With r²SCAN on HSE06 geometries, we obtain for N on O's site next to a vacancy of O in hexagonal La2O3 (space group P-3m1) (charge 0, spin 1/2, on the O site with 6 La at a mean 2.73 Å and the O site with 4 La at a mean 2.39 Å, about Cs symmetry, nucleus: La with 6 O at 2.36 to 2.85 Å and 1 N at 2.41 Å, 5.49 Å from the atom with the most spin) (remark: the isotropic part lacks core polarization) a ¹³⁹La Fermi contact hyperfine coupling of 13.1 MHz and an anisotropic ¹³⁹La hyperfine coupling constant b (A∥ = a + 2b) of 0.13 MHz.